Simulation summary

Q: What does r2SCAN meta-GGA give for NiCr3Ba2As4 (P-1)?
A: The maximum atomic magnetic moment μ_max is 3.25 μ_B, the magnetization is 0.52 T, the unsigned degree of spin polarisation at E_F is 100 % and the magnetic energy difference ΔE = E_other − E_FM (lowest-energy other order) is 22 meV per magnetic atom.